rubidium iodate (Pmn21, no. 31), in the CsIO3 lattice / r²SCAN / minimum optical phonon frequency ω_min at the Γ point (imaginary modes negative): -32.41 cm^-1
Zn2In3GaO8 (R-3m, no. 166) / r²SCAN (remark: doubtful) / harmonic mean of the directional hole effective masses: 1.482 m_e